Computed values

Within HSE06 on r2SCAN geometries, an In atom (bonded to 6 O; 3.14 Å from the defect) at interstitial H (charge -1; as a hydroxyl; nearest metals In at 2.5 Å, Ga at 2.7 Å, In at 2.8 Å, In at 2.8 Å and In at 3.1 Å) in indium gallium oxide (amorphous, 3 In per 1 Ga) (remark: such values missed their lab check, which had only other elements; a learned potential made the glass; metals trap two of the electrons, and in HSE06 such forms are almost never as stable as charge +1; the sign means little, as η is near 1) is found to have a ¹¹⁵In nuclear quadrupole coupling constant (C_Q) of -214 MHz.
An In atom (bonded to 6 O; 3.50 Å from the defect) at interstitial H (charge +1; as a hydroxyl; nearest metals In at 2.5 Å, Ga at 2.6 Å, Zn at 2.6 Å, In at 2.6 Å and In at 2.7 Å) in amorphous In-Ga-Zn oxide (In:Ga:Zn = 3:1:1) was studied in r2SCAN meta-GGA (remark: such values missed their lab check, which had only other elements; a learned potential made the glass), where its ¹¹⁵In nuclear quadrupole coupling constant (C_Q) equals 275 MHz and its ηQ equals 0.53.
Within LAK on r2SCAN geometries, an In atom (bonded to 5 O and 1 H; to 6 O without the defect; 1.97 Å from the defect) at an O vacancy with one H 3.7 Å away (charge -1; as H on metal; the missing O was bonded to 4 In; the metals nearest to the vacant site are Ga at 1.7 Å, In at 1.7 Å, In at 1.8 Å, In at 3.2 Å and Zn at 3.6 Å) in amorphous oxide with a metal composition of In:Ga:Zn = 4:1:1 (remark: such values missed their lab check, which had only other elements; a learned potential made the glass; it may ionize in a larger cell; metals trap two of the electrons, and in HSE06 such forms are almost never as stable as charge +1) is found to have a ¹¹⁵In nuclear quadrupole coupling constant (C_Q) of -185 MHz.
Within LAK on r2SCAN geometries, an In atom (neighbours O at 2.11, 2.12, 2.17, 2.27 and 2.30 Å; H at 1.98 Å; nearest metal In at 3.18 Å; 1.97 Å from the defect) at an O vacancy holding one H (charge +1; as H on metal; the missing O was bonded to 3 In; nearest metals In at 2.0 Å, In at 2.1 Å, In at 2.4 Å, Ga at 3.1 Å and Zn at 3.3 Å) in amorphous oxide with a metal composition of In:Ga:Zn = 2:3:1 (remark: such values missed their lab check, which had only other elements; a learned potential made the glass) is found to have a ¹¹⁵In nuclear quadrupole coupling constant (C_Q) of -205 MHz and a ηQ of 0.69.
Within HSE06 on r2SCAN geometries, an In atom (bonded to 6 O; 2.99 Å from the defect) at interstitial H (charge -1; as a hydroxyl; nearest metals Zn at 2.4 Å, In at 2.6 Å, In at 2.9 Å, In at 3.0 Å and In at 3.0 Å) in indium zinc oxide (amorphous, 5 In per 1 Zn) (remark: such values missed their lab check, which had only other elements; a learned potential made the glass; the structure isn't a minimum in HSE06; it may ionize in a larger cell; metals trap two of the electrons, and in HSE06 such forms are almost never as stable as charge +1; includes a lasting rearrangement of the glass) is found to have a ¹¹⁵In nuclear quadrupole coupling constant (C_Q) of -137 MHz.
Within HSE06 on r2SCAN geometries, an In atom (bonded to 6 O at 2.08 to 2.41 Å) in indium gallium oxide (amorphous, 2 In per 1 Ga) (defect-free, quenched sample 3) (remark: such values missed their lab check, which had only other elements; a learned potential made the glass) is found to have a ¹¹⁵In nuclear quadrupole coupling constant (C_Q) of 329 MHz.
An In atom (with a share of the trapped electrons; neighbours O at 2.18, 2.19, 2.22, 2.31 and 2.49 Å; nearest metal Ga at 2.79 Å; 4.82 Å from the defect) at an O vacancy holding one H (charge -1; as H on metal; the missing O was bonded to 1 In and 2 Ga; nearest metals Ga at 1.7 Å, In at 2.0 Å, Ga at 3.0 Å, Ga at 3.5 Å and Ga at 3.5 Å) in amorphous In-Ga oxide (In:Ga = 1:1) was studied in HSE06 on r2SCAN geometries (remark: such values missed their lab check, which had only other elements; a learned potential made the glass; it may ionize in a larger cell; metals trap two of the electrons, and in HSE06 such forms are almost never as stable as charge +1; includes a lasting rearrangement of the glass), where its ¹¹⁵In nuclear quadrupole coupling constant (C_Q) equals -211 MHz and its ηQ equals 0.56.
An In atom (bonded to 5 O at 2.07 to 2.23 Å) in indium zinc oxide (amorphous, 2 In per 1 Zn) (defect-free, quenched sample 7) was studied in r2SCAN meta-GGA (remark: such values missed their lab check, which had only other elements; a learned potential made the glass; the sign means little, as η is near 1), where its ¹¹⁵In nuclear quadrupole coupling constant (C_Q) equals 228 MHz and its ηQ equals 0.94.
An In atom (bonded to 6 O at 2.12 to 2.36 Å) in amorphous In-Ga oxide (In:Ga = 1:2) (defect-free, quenched sample 6) was studied in r2SCAN meta-GGA (remark: such values missed their lab check, which had only other elements; a learned potential made the glass), where its ¹¹⁵In nuclear quadrupole coupling constant (C_Q) equals -147 MHz and its ηQ equals 0.34.
Within LAK on r2SCAN geometries, an In atom (bonded to 5 O; 2.68 Å from the defect) (the higher in coupling of 2 such) at interstitial H (charge -1; as a hydroxyl; nearest metals Zn at 2.5 Å, Zn at 2.6 Å, Zn at 2.6 Å, In at 2.7 Å and In at 2.7 Å) in indium zinc oxide (amorphous, 1 In per 2 Zn) (remark: such values missed their lab check, which had only other elements; a learned potential made the glass; it may ionize in a larger cell; metals trap two of the electrons, and in HSE06 such forms are almost never as stable as charge +1; includes a lasting rearrangement of the glass) is found to have a ¹¹⁵In nuclear quadrupole coupling constant (C_Q) of 464 MHz.
Within r2SCAN meta-GGA, an In atom (neighbours O at 2.12, 2.14, 2.15, 2.26 and 2.29 Å; H at 1.87 Å; nearest metal Zn at 2.86 Å; 1.87 Å from the defect) at an O vacancy holding one H (charge -1; as H on metal; the missing O was bonded to 3 In and 1 Zn; nearest metals In at 1.8 Å, In at 2.1 Å, Zn at 2.2 Å, In at 2.3 Å and Ga at 3.2 Å) in amorphous In-Ga-Zn oxide (In:Ga:Zn = 2:1:1) (remark: such values missed their lab check, which had only other elements; a learned potential made the glass; it may ionize in a larger cell; metals trap two of the electrons, and in HSE06 such forms are almost never as stable as charge +1) is found to have a ¹¹⁵In nuclear quadrupole coupling constant (C_Q) of 211 MHz and a ηQ of 0.23.
An In atom (bonded to 6 O at 2.10 to 2.36 Å) in amorphous oxide with a metal composition of In:Ga:Zn = 3:2:1 (defect-free, quenched sample 8) was studied in HSE06 on r2SCAN geometries (remark: such values missed their lab check, which had only other elements; a learned potential made the glass), where its ¹¹⁵In nuclear quadrupole coupling constant (C_Q) equals 253 MHz.
An In atom (bonded to 7 O; to 6 O without the defect; 3.12 Å from the defect) at interstitial H (charge -1; as a hydroxyl; nearest metals Zn at 2.6 Å, In at 2.8 Å, Ga at 2.8 Å, In at 2.8 Å and Zn at 2.9 Å) in amorphous oxide with a metal composition of In:Ga:Zn = 3:1:2 was studied in r2SCAN meta-GGA (remark: such values missed their lab check, which had only other elements; a learned potential made the glass; it may ionize in a larger cell; metals trap two of the electrons, and in HSE06 such forms are almost never as stable as charge +1; the sign means little, as η is near 1), where its ¹¹⁵In nuclear quadrupole coupling constant (C_Q) equals 210 MHz and its ηQ equals 0.98.
Within HSE06 on r2SCAN geometries, an In atom (bonded to 6 O at 2.07 to 2.27 Å) in amorphous phase of InGaZnO4 (3 K/ps quench) (defect-free, quenched sample 6) (remark: such values missed their lab check, which had only other elements; a learned potential made the glass; the sign means little, as η is near 1) is found to have a ¹¹⁵In nuclear quadrupole coupling constant (C_Q) of 101 MHz.
Within r2SCAN meta-GGA, an In atom (bonded to 6 O; 3.68 Å from the defect) at an O vacancy (charge +2; the missing O was bonded to 3 In; nearest metals In at 2.2 Å, In at 2.4 Å, In at 2.6 Å, In at 3.0 Å and In at 3.4 Å) in amorphous In2O3 (remark: such values missed their lab check, which had only other elements; a learned potential made the glass) is found to have a ¹¹⁵In nuclear quadrupole coupling constant (C_Q) of -376 MHz and a ηQ of 0.14.
Within r2SCAN meta-GGA, an In atom (bonded to 5 O; 3.76 Å from the defect) at an O vacancy holding two H (charge 0; as two H on metals; the missing O was bonded to 2 In and 2 Zn; nearest metals In at 2.1 Å, Zn at 2.3 Å, In at 2.4 Å, Zn at 2.6 Å and Zn at 3.7 Å) in amorphous oxide with a metal composition of In:Ga:Zn = 5:1:3 (remark: such values missed their lab check, which had only other elements; a learned potential made the glass) is found to have a ¹¹⁵In nuclear quadrupole coupling constant (C_Q) of 167 MHz and a ηQ of 0.86.